Computed values

DFT-PBEsol run on rhombohedral ordered MgGe₀.₅Si₀.₅O₃ [R3, #146], R3 chemical order, 12% hetero-pairs finished: theoretical band gap = 2.14 eV
r2SCAN+rVV10 run on ordered GeS₀.₅Se₀.₅, freestanding sheet finished: theoretical band gap = 1.23 eV
PET-OMAD-S (machine-learned potential) run on orthorhombic W₂MoO₉ [Cmmm, #65], +0.75% biaxial strain parallel to (001) finished: strain energy per atom = 2.276 meV per atom, average in-plane stress (tensile positive) = 3.212 GPa
DFT-PBE run on ordered Hf₀.₅Zr₀.₅NCl, freestanding sheet (remark: doubtful) finished: CBM depth below vacuum = 4.66 eV
DFT-PBEsol run on orthorhombic ordered ZnS₀.₅Se₀.₂₅Te₀.₂₅ [Pmm2, #25], -1% biaxial strain parallel to (010) (remark: doubtful) finished: average high-frequency dielectric constant = 7.340, directionally averaged long-wavelength refractive index = 2.709
DFT-PBE run on CuAu-I-type MnNi, at p = 12 GPa (remark: doubtful: the run may have ended in a false, metastable or unconverged electronic or spin state) finished: relative change in volume ΔV/V0 = -6.729 %
SCAN run on cubic perovskite cesium lead bromide, at p = 2 GPa finished: theoretical min. direct gap = 1.694 eV
MACE-MPA-0 (machine-learned potential) run on rhombohedral SrSm [R3̄m, #166] finished: elastic stiffness constant C44 = 7.73 GPa, VRH Poisson's ratio = 0.296, speed of sound (longitudinal, polycrystalline) = 2.675 km s⁻¹, polycrystalline transverse sound velocity = 1.441 km s⁻¹, Debye temperature from elastic constants = 138.0 K
SCAN run on Ta2CN [P-6m2], +2.4% uniaxial strain along [0001] finished: volume per atom = 11.2 Å^3/atom
DFT-r2SCAN run on orthorhombic TiNbSi₄ [F222, #22] finished: near-Fermi-level density of states (DOS, window half-width ≈ 0.2 eV) = 0.240 states/eV per atom
rSCAN run on orthorhombic CoNiGeSi [Pmmm, #47], at p = 12 GPa finished: theoretical band gap = 0.00 eV
DFT (LDA) run on trigonal AlB₃N₂P₂ [P3m1, #156], at p = 0.5 GPa finished: near-Fermi-level density of states (DOS, window half-width ≈ 0.2 eV) = 0.157 states/eV per atom